crystal & method & remark & result \\
\hline
Se₆₉Ge₁₈As₁₃ glass & a learned potential & - & ρ_mass 4.005 g cm⁻³; atomic density 31.20 atoms/nm³; average coordination 2.495 \\
Si₀.₇B₀.₃O₁.₁₁N₀.₅ glass & r²SCAN+rVV10 & a learned potential made the glass & mass density ρm 2.335 g cm⁻³; E-modulus 87.6 GPa; cation coordination number (mean) 3.66; average bond distance 1.603 angstrom; per-atom formation energy -2.17 eV atom⁻¹ \\
amorphous Al39Nb23Hf21Ti17 oxide & DFT-r2SCAN & a learned potential made the glass & static dielectric constant ε0 18.0 \\
amorphous Ge40As22Se38 & DFT-r2SCAN & a learned potential made the glass & static dielectric constant ε0 19.8 \\
Te₄₈Ge₃₀Sb₂₂ glass & a learned potential & - & ρ_mass 5.718 g cm⁻³; atomic density 31.35 atoms/nm³; average coordination 3.162 \\
SiO₂-Al₂O₃ glass (molar ratio 84.4:15.6) & r²SCAN with HSE06's shift & a learned potential made the glass & theoretical optical gap E_opt from Tauc extrapolation 6.71 eV; n(633 nm) 1.508 \\
amorphous Hf63Al21La8Zr8 oxide & r²SCAN with HSE06's shift & a learned potential made the glass & theoretical optical gap E_opt from Tauc extrapolation 5.56 eV; n(633 nm) 2.022 \\
SiO₂-Na₂O-ZrO₂-TiO₂ glass (molar ratio 60.9:14.9:13.8:10.3) & r²SCAN+rVV10 & a learned potential made the glass & mass density ρm 2.800 g cm⁻³; E-modulus 61.2 GPa; cation coordination number (mean) 4.62; average bond distance 1.955 angstrom; per-atom formation energy -2.97 eV atom⁻¹ \\
S₆₃Ge₃₇ glass & DFT-r2SCAN & a learned potential made the glass & static dielectric constant ε0 8.03 \\
amorphous Ti62Mg38 oxide & DFT-r2SCAN & a learned potential made the glass & static dielectric constant ε0 22.1 \\
amorphous Ta77La12Al11 oxide & r²SCAN+rVV10 & a learned potential made the glass & mass density ρm 7.105 g cm⁻³; E-modulus 89.2 GPa; cation coordination number (mean) 5.70; average bond distance 2.029 angstrom; per-atom formation energy -3.13 eV atom⁻¹ \\
MgO/SrO-doped SiO₂ glass (14 mol% MgO and 9 mol% SrO) & DFT-r2SCAN & a learned potential made the glass & static dielectric constant ε0 5.62 \\